| Formula | Space group | Theory | Calculated band gap [eV] |
|---|---|---|---|
| LaTeF | P6_3/mmc | r²SCAN0 | 2.59 |
| CuBr3 | R-3m | HSE06 | 0.89 |